First-principles data

Crystal  Space group  System  Method  Remark  Result
interstitial H in amorphous In-Ga oxide (In:Ga = 2:1)  -  180-atom sample no. 5  r2SCAN meta-GGA  a learned potential made the glass; not checked against measurements  average relative energy across all O sites, with the most stable configuration found as zero, charge +1 0.82 eV; σ<sub>E</sub> over all O sites, q = +1 0.41 eV
Cu<sub>2</sub>O(100) surface bearing 5.6 bridging OH groups per nm², representing the native oxide of copper  -  reaction HfCl4 → HfCl3* + Cl* at a full inhibitor layer of aniline (bound by aniline + OH* → C6H6N* + H2O; 4.2 per nm²), less one molecule per cell,, 1.43 nm² of surface per supercell  r2SCAN+rVV10  -  Bader charge of the reacting Cu atom at the transition state 0.60 e; Bader charge of the reacting O atom at the transition state -1.26 e; Bader charge of the reacting Hf atom at the transition state 2.48 e; Bader charge of the reacting Cl atom at the transition state -0.64 e
freestanding anatase-phase (I41/amd) TiO<sub>2</sub> nanosheet with (101) faces and 4 cation layers  -  adsorbate-free  r2SCAN+rVV10  not checked against measurements  surface energy γ (mean of both faces) 0.8 J/m2; unsigned vacuum potential jump ΔV<sub>vac</sub> between opposite faces 0.00 eV
clean molybdenum (110) surface  -  reaction AlMe2(OiPr) → AlMe(OiPr)* + Me* (dissociative adsorption), slab model with a 1.12 nm² lateral cell  rev-vdW-DF2//r2SCAN+rVV10  r2SCAN+rVV10 missed its lab check on barriers; a higher saddle may lie on the way; the saddle covers only a later part of the step  ΔE‡ (from the start of the path) 0.07 eV; apparent activation energy (TS relative to the separated reactants) -2.61 eV; energy barrier of the reverse step 0.27 eV
bare AlN(10-10)  -  Cl atom (bonded to Al of the surface) of reacted SiMe3Cl (split into C3H9Si (on Al and N) and Cl (on Al)), coverage 1.08 per nm²  HSE06 ΔSCF on r2SCAN+rVV10 geometries  not checked against measurements; other products may be lower  Cl 2p3/2 core-level shift vs. Si-bonded Cl in gaseous Me3SiCl -1.88 eV
gas-phase dissociation Mo(NtBu)Me⁻ → Mo(NtBu) + CH3⁻  -  -  ωB97M-V//ωB97X-D3(BJ)  not checked against measurements; a ground state's spin is unsure  D(0 K) 3.74 eV
amorphous Ga-Zn mixed oxide with a molar Ga-to-Zn ratio of 1:2  -  O atom (bonded to 4 Zn; 3.96 Å from the defect) at interstitial H (charge -1; as a hydroxyl; nearest metals Zn at 2.5 Å, Zn at 2.7 Å, Zn at 2.8 Å, Ga at 2.9 Å and Ga at 3.0 Å)  LAK on r2SCAN geometries  such values missed their lab check; a learned potential made the glass; it may ionize in a larger cell; metals trap two of the electrons, and in HSE06 such forms are almost never as stable as charge +1  C_Q(¹⁷O) 2.80 MHz
(Y + W)-doped rutile TiO<sub>2</sub> (8-f.u. cell, Ti sites substituted with 2 Y and 1 W)  -  stress-free orthorhombic cell (Imm2), most stable ordering examined, axes of the rutile prototype with a ≤ b  DFT (PBEsol)  the same calculation in PBEsol on the r2SCAN+rVV10 structure missed its lab check  electronic contribution to the permittivity along a 5.37; high-frequency dielectric constant along b 5.37; c-axis electronic dielectric constant 5.97
SiIOCH(CH<sub>2</sub>N(CH<sub>3</sub>)<sub>2</sub>)(CH<sub>3</sub>) on the Ni-terminated δ-Ni<sub>2</sub>Si(100) surface (b < a < c)  -  -  RPBE//rev-vdW-DF2  the same calculation in rev-vdW-DF2 missed its lab check  formation energy (against CH4(g), NH3(g), H2O(g), SiH4(g), HI(g) and H2(g)) 3.41 eV
Co(0001) bearing 1.2 terrace I per nm²  -  etch step *CoI + *I → CoI2(g) (the Co is an adatom, and takes I from the terrace), periodic surface cell, 0.84 nm² in area  RPBE//r2SCAN+rVV10  not checked against measurements  ΔE<sub>r</sub> for forming the adsorbed products, before they desorb 0.02 eV; reaction energy to the adsorbed product in its most stable configuration found -0.12 eV
acidic Ge–O hydrolysis (cluster: GeCl<sub>3</sub>-OGeH<sub>3</sub>, model for: GeO<sub>2</sub>, etchant: aq. H<sub>3</sub>O⁺)  -  with 3 extra explicit water molecules and 1 M etchant, via an associative route  PBE0-D3(BJ)/SMD//B3LYP-D4  this method missed its lab check  effective activation Gibbs energy at 25 °C (maximum rise above the lowest preceding minimum, reactants included) 68.8 kJ/mol; log10(k<sub>Eyring</sub>/s⁻¹) per bond at 25 °C with 1 mol/L etchant 0.7
the aqueous cleavage of the Si-O bond of Si(OH)3-OSiH3 (a cluster model of SiO2) by HO2⁻ (keeping its O-O bond)  -  3 further explicit waters, etchant at 1 mol/L, associative path  B3LYP-D4/C-PCM  this method missed its lab check  Gibbs free energy increase at 25 °C between the two points that define the ωB97M-V barrier 79.3 kJ/mol
W(110) (clean surface)  -  reaction Hf(NEtMe)4 → C12H31HfN4* + H* (by C-H scission; Hf(NEtMe)4 = tetrakis(ethylmethylamido)hafnium) at a full inhibitor layer of pyridine (bound by pyridine → C5H4N* + ½ H2; 4.7 per nm²), 1.48 nm² of surface per supercell  r2SCAN+rVV10  an unconfirmed saddle; the inhibitors move aside, over an unknown barrier  Bader charge of the reacting W atom at the transition state 0.27 e; Bader charge of the reacting C atom at the transition state -0.24 e; Bader charge of the reacting H atom at the transition state -0.16 e
CrB-type YSi  -  -  DFT (PBEsol)  not checked against measurements  total Fermi surface area, summed over both spins 18.0 Å⁻²; average carrier speed at the Fermi level 4.82 ×10⁵ m/s; N(E<sub>F</sub>) 0.526 states/(eV atom)
interstitial O in amorphous In-Ga-Zn oxide (In:Ga:Zn = 3:2:1)  -  mean over sites  HISS  a learned potential made the glass; not checked against measurements, and a related check on crystals missed  (0/-2) defect level below the bottom of the conduction band 1.24 eV; (0/-2) defect level above the top of the valence band 2.10 eV
Hg  P6/mmm  r2SCAN structure  LAK + Boltzmann transport with a constant relaxation time  the same calculation in r2SCAN missed its lab check on Hall coefficients for a constant mean free path; the lattice has imaginary phonons at 295 K in one or more functionals  weak-field ordinary Hall coefficient at 295 K with the magnetic field along the a axis -4.86 ×10⁻¹⁰ m³/C; 295 K low-field ordinary Hall coefficient (B along c, electrons negative, holes positive) -8.03 ×10⁻¹⁰ m³/C; low-field ordinary Hall constant at 295 K, averaged over field directions (positive if hole-like) -5.92 ×10⁻¹⁰ m³/C
amorphous Al<sub>2</sub>O<sub>3</sub> surface at a coverage of 7.2 OH per nm²  -  surface Al atom (bonded to 6 O; 2.8 Å below the surface's top heavy atom)  PBEsol ΔSCF on r2SCAN+rVV10 geometries  one small patch, and a learned potential made the glass; the surface is metastable, as it has a lower form; its calibration, in a metal, may not carry over  Al 2p3/2 XPS binding energy on the vacuum scale with single-line experimental calibration 79.37 eV
Si(100) (2×1) reconstructed surface with every dimer atom capped by one H  -  reaction Ge2H6 → GeH2(GeH3)* + H* (opening one of the surface's Si-Si bonds), 1.18 nm² of surface per supercell  ωB97M-V//r2SCAN+rVV10  not checked against measurements  reaction energy to the adsorbed products, relative to the separated reactants -0.61 eV
gaseous BiH2Me  -  -  PBE0-D3(BJ)  -  dipole moment 0.93 D; HOMO energy, E<sub>HOMO</sub> -7.19 eV; computed HOMO-LUMO separation 6.60 eV; zero-point correction 126.9 kJ/mol; standard entropy S° at 298 K 294 J/(mol K); calculated harmonic wavenumber of the strongest IR absorption band 1815 1/cm
single carbon adatom on a bare TiN(100) surface  -  -  transition-state theory on rev-vdW-DF2 with r2SCAN+rVV10's prefactor  the same calculation in r2SCAN+rVV10 missed its lab check on barriers  jump rate per path along the easiest diffusion direction at 25 °C 2.5e-11 s⁻¹; jump rate per path along the easiest diffusion direction at 100 °C 1.2e-06 s⁻¹; jump rate per path along the easiest diffusion direction at 250 °C 0.24 s⁻¹; jump rate per path along the easiest diffusion direction at 400 °C 220 s⁻¹
*SiCl<sub>2</sub>CH<sub>3</sub> → *CH<sub>3</sub> + *SiCl<sub>2</sub> on the Si-terminated (111) facet of CoSi<sub>2</sub>  -  -  optB88-vdW//rev-vdW-DF2  the same calculation in rev-vdW-DF2 missed its lab check  activation energy (E<sub>a</sub>) relative to the adsorbed reactant state 0.95 eV
NEt3 adsorbed on dried amorphous SiO2, with strained, exposed Si and 1.4 free OH per nm²  -  adsorbed as the whole molecule, 0.69 per square nanometre  r2SCAN+rVV10  one small patch, and a learned potential made the glass; the surface is metastable, as it has a lower form  length of the shortest adsorbate-to-surface N-Si bond 1.96 Å; largest C-N bond length change upon adsorption 0.071 Å; largest C-H bond length change upon adsorption -0.015 Å
amorphous In-Zn mixed oxide with a molar In-to-Zn ratio of 1:1  -  In atom (bonded to 6 O; 3.91 Å from the defect) at an O vacancy holding two H (charge 0; as two H on metals; the missing O was bonded to 4 In; nearest metals In at 2.1 Å, In at 2.2 Å, In at 2.2 Å, In at 2.3 Å and Zn at 3.5 Å)  r2SCAN meta-GGA  not checked against measurements; a learned potential made the glass; with the core hole its sign may differ  initial-state In 1s core-level binding energy shift relative to the In average in the defect-free film 0.36 eV; ΔE<sub>B</sub>(In 1s, initial state) with respect to the same site in the defect-free cell 0.06 eV
HNMe2 adsorbed on bare hexagonal La2O3(0001)  -  coverage 0.83 per nm², intact  r2SCAN+rVV10  -  deformation energy of the surface 0.05 eV; energy cost of distorting the adsorbate from its free geometry to its adsorbed geometry 0.01 eV; interaction energy (E<sub>int</sub>) of the distorted fragments, adsorbate and surface -0.95 eV; non-local van der Waals contribution to the adsorption energy -0.25 eV
alpha-GaN  -  phosphorus substitutional on nitrogen, charge +1, spin 1/2, about C1 symmetry, nucleus: N with 4 Ga at 1.92 to 1.97 Å, 3.22 Å from the atom with the most spin  HSE06 hybrid DFT  -  smallest-magnitude principal value of the ¹⁴N hyperfine tensor 0.86 MHz; principal component of A(¹⁴N) with the second-largest magnitude 0.91 MHz; largest-magnitude principal value of the ¹⁴N hyperfine tensor 17.2 MHz; core polarisation term of the ¹⁴N isotropic HFCC -5.55 MHz
reaction AlF<sub>3</sub>(g) → AlF<sub>2</sub>(g) + F(g)  -  -  B2GP-PLYP-D3(BJ)//ωB97X-D3(BJ)  not checked against measurements  bond dissociation energy at 0 K 6.59 eV
CH<sub>3</sub>CCH on the Si-terminated IrSi(011) surface (axes b < a < c)  -  -  r2SCAN+rVV10//rev-vdW-DF2  the same calculation in rev-vdW-DF2 missed its lab check  adsorption energy (negative values indicate binding) -2.55 eV; formation energy w.r.t. CH<sub>4</sub>(g) + H<sub>2</sub>(g) 2.76 eV
tetragonal (P42/nmc) Hf0.5Zr0.5O2 with La on 12.5% of the cation sites and F on 6.25% of the anion sites  -  stress-free, one quasi-random Hf14Zr14La4O60F4 cell  r2SCAN+rVV10  the tetragonal cell is distorted, and is tetragonal only on average  effective number of nearest neighbors of O 3.3; mean O bond length 2.156 Å; effective number of nearest neighbors of F 2.6; mean F bond length 2.252 Å
Si–O bond cleavage in Si(OH)<sub>2</sub>F-OSiH<sub>3</sub> (a cluster model of SiO<sub>2</sub>) by OH⁻ in aqueous solution  -  microsolvated by 3 extra waters, 1 mol/L etchant, associative route, not the most favorable path found  r2SCAN-D4/SMD//B3LYP-D4  this method missed its lab check  effective activation Gibbs energy at 25 °C (maximum rise above the lowest preceding minimum, reactants included) 58.1 kJ/mol
MgO in the rock-salt structure with Be occupying 1 of the 16 Mg sites in the cell  -  epitaxial (001) film at -2% misfit strain, monoclinic Cm  r2SCAN+rVV10  not checked against measurements  fractional contribution of oxygen to the valence band edge 0.98; O weight at the conduction band minimum (CBM) 0.50; Mg weight at the conduction band minimum (CBM) 0.43; Be weight at the conduction band minimum (CBM) 0.07
Rh  Fm-3m  in uniaxial strain normal to (111), lateral lattice held  r2SCAN meta-GGA  -  longitudinal stiffness coefficient in the linear elastic regime 545 GPa
gaseous RuBr4  -  -  ωB97M-V//PBE0-D3(BJ)  -  energy of the quintet relative to the singlet 31.4 kJ/mol; triplet energy relative to the singlet state 31.1 kJ/mol